First-principles data

Calculations on tetragonal Sr$_2$CaLaIr in P4/mmm with DFT (PBEsol) yield a c$_{33}$ of 97.95 GPa, a c$_{44}$ of 15.78 GPa, an intraband plasma frequency ω$_p$ (isotropic average) of 2.862 eV, a ħω_p,ab of 2.925 eV, a Drude plasma frequency for light polarized along c of 2.732 eV and a (ρλ)_avg over directions of 25.43 10⁻¹⁶ Ω m².
Calculations on tetragonal Sn$_4$Pb in I4/m with PET-OMat-S (machine-learned potential) yield a ΔE$_f$ of 0.04 eV atom⁻¹.
Calculations on rhombohedral ZnPbAs$_2$ in R3m with r2SCAN meta-GGA (remark: without LO-TO splitting) yield an ω$_{max}$(Γ) of 221 cm-1.
With PET-OMAD-S (machine-learned potential), we obtain for cubic MgLaCu$_2$ in Fm$\bar{3}$m (under biaxial strain of +3.6% in the (111) plane) an E(ε) − E(0) of 8.469 meV atom⁻¹ and an average in-plane stress (tensile positive) of 2.498 GPa.
Calculations on Pt3In2S2 in R-3m (on the lattice of Rh3In2S2) with DFT (PBEsol) yield a basal-plane resistivity due to electron-phonon scattering at room temperature of 58.16 μΩ-cm, a phonon resistivity ρ$_{ph}$ parallel to c at room temperature of 51.82 μΩ-cm, a λ of 0.364 and an electronic mean free path ℓ at room temperature of 5.189 nm.
Calculations on TiAuAl in F-43m with DFT (PBEsol) yield a bulk modulus B$_0$ of 130 GPa.
Calculations on tetragonal InAl$_2$P$_2$Sb in I$\bar{4}$m2 (external pressure of 4 GPa) with r2SCAN meta-GGA yield a change in cell volume of -5.008 %.
With DFT (PBEsol), we obtain for tetragonal CsLiBr$_2$ in P4/mmm a volume of 37.8 A^3/atom.
Calculations on AlGa3GeAs2Se in Cm with DFT (PBEsol) yield a bulk modulus B$_0$ of 63 GPa.
Calculations on tetragonal Ag$_2$InBS$_4$ in I$\bar{4}$ with PET-MAD-S 1.6 (machine-learned potential) yield a ΔE$_f$ of -0.49 eV atom⁻¹.
With PET-MAD-S 1.6 (machine-learned potential), we obtain for tetragonal LuSeF in P4/nmm a volume of 16.9 A^3/atom.
Calculations on tetragonal LaRu$_2$SiAs in I4mm with HISS (remark: without LO-TO splitting) yield an ω$_{max}$(Γ) of 382 cm-1.